Calculated properties

When Al(CH3)Cl adsorbed on Mo(321) is calculated with rev-vdW-DF2 (remark: some starts fell apart, so it may be short-lived), the closest Al(ads)–Mo(surf) contact is 2.60 Å, the closest C(ads)–Mo(surf) contact is 2.54 Å, the closest Cl(ads)–Mo(surf) contact is 2.66 Å, the Al–C bond distance in the adsorbate is 2.06 Å, the longest C-H bond length in the adsorbate is 1.12 Å and the Al–Cl bond distance in the adsorbate is 2.34 Å.